Formula; Symmetry; Case; Functional; Remark; Frequency of resonant phonon scattering [THz]
cubic AlP; -; W substituting for Al, q = +1, spin state 2S = 2; HSE06 (partly with r2SCAN force constants) + T-matrix; "not checked against measurements; the defect's scattering is probably a little low; a weak resonance can come from the cell's size; leaves out scattering by the defect's spin or reorientation"; 2.2
zinc-blende GaAs; F-43m; interstitial Ni, neutral; HSE06 (partly with r2SCAN force constants) + T-matrix; not checked against measurements; 3.6
4H-CSi; -; Y substituting for Si, 4H polytype, quasicubic silicon site, -1 charge state; PBEsol (partly with r2SCAN force constants) + T-matrix; "not checked against measurements; the defect's scattering is probably a little low; a weak resonance can come from the cell's size; from a small supercell, whose images affect the defect strongly"; 3.7
diamond-cubic Ge; Fd-3m; Bi on Ge's site, charge +1; HSE06 (partly with r2SCAN force constants) + T-matrix; not checked against measurements; 1.7
c-BN; -; Zr substituting for B, q = +1; PBEsol (partly with r2SCAN force constants) + T-matrix; "not checked against measurements; the defect's scattering is probably a little low; a weak resonance can come from the cell's size; from a small supercell, whose images affect the defect strongly"; 4.4
cubic diamond (C); -; Al interstitial defect, charge state +2, 1 unpaired electron; PBEsol (partly with r2SCAN force constants) + T-matrix; "not checked against measurements; leaves out scattering by the defect's spin or reorientation; from a small supercell, whose images affect the defect strongly"; 8.9
wurtzite AlN; -; B interstitial defect, q = +3; r2SCAN + T-matrix; "not checked against measurements; the defect's scattering is probably a little low; a weak resonance can come from the cell's size"; 5.3
zincblende Ge0.5Si0.5; -; Y substituting for Si, ordered model, q = +1, Y relaxed off-site; r2SCAN + T-matrix; "not checked against measurements; rough, as its electronic state depends on the k-points; the real, disordered material conducts heat much less well; sensitive to a small gap between the defect's levels"; 1.4